DFT results

Q: What does r²SCAN give for CdO₆PbY₂ (space group R3)?
A: The ΔEf is -2.47 eV/atom.

Q: What does PET-OMat-S (machine-learned potential) give for Fe₂La₂MnRhSi₄ (space group C222)?
A: The ΔEf is -0.70 eV/atom.

Task: estimate the MACE-MPA-0 (machine-learned potential) result for MnCr2CuN (space group P4/mmm).
Answer: ΔEf -0.22 eV/atom

Task: estimate the LDA result for Sn3Si4C3 (space group Cm).
Answer: ΔEf 0.39 eV/atom

Task: estimate the r²SCAN result for InMgZr₂ (space group I4/mmm).
Answer: ΔEf -0.24 eV/atom

Task: estimate the HSE result for FeGeN₂ (space group P6₃/mmc).
Answer: ΔEf 0.51 eV/atom

Task: estimate the LDA result for ordered InTa₀.₅Nb₀.₅O₄ (space group P2).
Answer: ΔEf -2.69 eV/atom

Q: What does GGA-PBEsol give for CsRbLi4P2 (space group Pmm2)?
A: The ΔEf is -0.53 eV/atom.

Q: What does BEEF-vdW give for HfTi2O (space group Cmmm)?
A: The ΔEf is -1.42 eV/atom.

Q: What does LDA give for AuPd₃W₂ (space group Pmm2) (remark: doubtful: it includes the strain energy of another functional's geometry)?
A: The ΔEf is -0.02 eV/atom.

Task: estimate the r2SCAN+D3(BJ) result for Cl₄NaOSb (space group C2/m).
Answer: ΔEf -1.35 eV/atom

Q: What does r2SCAN+rVV10+SOC give for S₃Se₂Sn₄Sr (space group Immm)?
A: The ΔEf is -0.83 eV/atom.

Q: What does HSE give for Ga₃LaPd (space group I4mm)?
A: The ΔEf is -0.87 eV/atom.

Task: estimate the LDA result for ScSbSe3 (space group P21/m) (remark: doubtful: it relaxed to a cell whose proportions differ from the given one's by over 8%).
Answer: ΔEf -0.96 eV/atom

Q: What does HSE give for CuSn₂Ti₆ (space group P6̄2m)?
A: The ΔEf is -0.20 eV/atom.

Task: estimate the r2SCAN+D3(BJ) result for Cu4Si (space group I-42m).
Answer: ΔEf 0.09 eV/atom

Task: estimate the HSE result for Bi₂SSn₂Te₄ (space group P3̄m1) (remark: doubtful: it includes the strain energy of another functional's geometry).
Answer: ΔEf -0.27 eV/atom

Task: estimate the PET-OMAD-S (machine-learned potential) result for AsCuIn₂Se₂ (space group I4̄m2).
Answer: ΔEf -0.33 eV/atom

Task: estimate the GGA-PBEsol result for InIrNiSc (space group F4̄3m).
Answer: ΔEf -0.53 eV/atom

Task: estimate the GGA-PBEsol result for NaLiBe2Sb2 (space group P-3m1).
Answer: ΔEf -0.19 eV/atom

Q: What does HSE give for ordered CdSnP₁.₅Sb₀.₅ (space group C2)?
A: The ΔEf is -0.12 eV/atom.

Q: What does rVV10 give for N₂O₂Pt (space group R3̄m) (remark: doubtful: it relaxed to a cell whose proportions differ from the given one's by over 8%)?
A: The ΔEf is -0.38 eV/atom.

Q: What does r²SCAN give for AgCuN₂O₂Si₂ (space group Pm)?
A: The ΔEf is -1.36 eV/atom.

Q: What does TM give for PbSr₃Te₄ (space group P4/mmm)?
A: The ΔEf is -1.45 eV/atom.